Crystal  Case  Functional  Remark  (+1/0) charge transition level above the VBM of amorphous In₂O₃ [eV]
V_O with added S near the a-HfO₂/a-In₂O₃ interface  2.0 Å into the amorphous HfO2 from interface 1  HSE06  one site in one model; a metastable level; this method missed its lab check  1.75